| Compound | Case | Theory | Remark | Result |
|---|---|---|---|---|
| α-cristobalite SiO2(101) surface with 4.9 single silanol groups per nm² | band of the Si-O stretch of OH bonded to Si (mixed with the motion of the slab's own bonds; bend of OH bonded to Si; the lower in wavenumber of 2 such; one mode per cell) at the reacting site before the step Zn-O-H* + Hf(NMe2)4 → Zn-O-Hf(NMe2)3* + HNMe2 (earlier: ZnMe2 binds at O-H and loses Me as CH4, then H2O replaces the grafted group's Me with OH, releasing CH4), slab model with a cell area of 1.6 nm² | GGA-PBEsol | not checked against measurements; rough, from few k-points | I_IR per cell (in-plane, x + y) 130 km/mol |
| bare p(2x2) Si(100) slab with buckled Si–Si dimers | band of the symmetric C-H stretch of CH3 bonded to Si (3 modes per cell) at the reacting site after the step SiMe3Cl → SiMe3* + Cl*, slab model with a cell area of 1.2 nm² | r2SCAN+rVV10 | not checked against measurements; the product may have lower forms | IR intensity per cell from the dynamic dipole normal to the surface 2.2 km/mol |
| amorphous InGaZnO4 slab bearing 6.9 OH per square nanometer of surface | band of the Ga-O stretch of O bonded to Ga and Si (mixed with the Si-O stretch of O bonded to Ga and Si; one mode per cell) at the reacting site after the step O-H* + SiH3(NiPr2) → O-SiH3* + HNiPr2, slab model with a cell area of 1.2 nm² | GGA-PBEsol | not checked against measurements; one small patch, and a learned potential made the glass; the product may have lower forms; rough, from few k-points | I_IR per cell (in-plane, x + y) 18 km/mol |
| β-Si3N4(0001) with 6.0 NH2 and 6.0 NH per nm² | band of the symmetric N-H stretch of NH2 bonded to Hf (2 modes per cell) at the reacting site after the step N-Hf(NH2)(NEtMe)2* + NH3 → N-Hf(NH2)2(NEtMe)* + HNEtMe (earlier: Hf(NEtMe)4 binds at N-H and loses NEtMe as HNEtMe, then NH3 replaces the grafted group's NEtMe with NH2, releasing HNEtMe), 1.5 nm² cell | GGA-PBEsol | not checked against measurements; the product may have lower forms | IR intensity per cell from the dynamic dipole normal to the surface 3.8 km/mol |